crystal; space group; system; functional; remark; result; experiment
Ca3CTe; Pm-3m; -; r²SCAN+rVV10; -; average volume per atom 24.8 Å^3/atom; -
Pb3GeO5; P21; -; DFT (r2SCAN); -; formation energy per atom -1.48 eV atom⁻¹; -
triclinic Hg4H2ClF2; #2; -; r²SCAN+rVV10; -; net magnetic moment μ 0.00 μ_B/atom; -
Mg3Sn; I4/mmm; wavelength: 250, thickness: 10; DFT-PBE; -; "minimum plasma energy over polarizations 6.06 eV; first plasmon energy 11.87 eV; L* 92; hyperbolic bandwidth 0.00 eV"; -
monoclinic FePS; #14; -; DFT (r2SCAN); -; calculated band-gap energy 1.06 eV; band gap = 0.25 eV (arsenopyrite type, ceramic, thermal gap, from resistivity above 500 K, resistivity vs temperature)
NaGa2; P6/mmm; -; DFT-PBE; -; "density 4.21 g/cm³; cohesive energy 2.23 eV atom⁻¹; Fermi-level density of states 0.31 per eV per atom"; -
trigonal Cd2SeBr2; #164; -; a calculation of effective masses (r²SCAN on HSE06+D3's structure, without spin-orbit coupling); or more; maximum eigenvalue of the hole effective-mass tensor 50 m_e; -
orthorhombic KCuZrSe3; #65; -; hybrid DFT (HSE06); -; formation energy per atom -1.30 eV atom⁻¹; -
tetragonal tantalum pentoxide; #82; -; DFT (r2SCAN); -; "density 7.66 g/cm³; energy above the convex hull of competing phases -108 meV per atom; cohesive energy 7.39 eV atom⁻¹"; "Ta2O5 (phase not stated): density = 8.2 g/cm³ (given as specific gravity); Ta2O5 (rhombic): cohesive energy = 7.1745 eV per atom (0 K)"
hexagonal SrPtP; #187; wavelength: 633, thickness: 10; r²SCAN, for the best-conducting or the mean polarisation; -; "first plasmon energy Ep (best-conducting or mean polarisation) 1.08 eV; photon energy at which the imaginary part of the interband dielectric function reaches 1 (highest-conductivity polarization or polarization average) 1.06 eV"; -
cubic Pb2PoSe; #227; -; r²SCAN, of the electrons alone, at long wavelengths; -; "linear birefringence 0.000; refraction index 4.969"; -
double perovskite Sr2LuSbO6; #14; -; hybrid DFT (HSE06); -; calculated band-gap energy 5.58 eV; -
OsAl2; I4/mmm; -; DFT (r2SCAN); -; formation energy per atom -0.63 eV atom⁻¹; -
BaCu2Sb2; I4/mmm; -; r²SCAN+rVV10, from the optical spectrum; -; plasma frequency ωp of the free electrons 3.76 eV; -
rhombohedral sodium tin trichloride; #161; -; r²SCAN+rVV10; -; "highest piezoelectric coupling k² for thickness-longitudinal vibration 37.3 %; piezoelectric coefficient e33 along the direction of its maximum 0.96 C m⁻²; maximum e31,f 0.63 C m⁻²; maximum energy harvesting figure of merit e31,f²/ε 3.1 GPa; hydrostatic charge constant (dh) 60.1 pC/N; lowest principal piezoelectric d coefficient (E ∥ polar axis) 15.1 pC/N"; -
cubic La3PCl3; #221; -; DFT (r2SCAN); -; "density 4.53 g/cm³; energy above the convex hull of competing phases 59 meV per atom; cohesive energy 4.89 eV atom⁻¹; Fermi-level density of states 0.43 per eV per atom"; -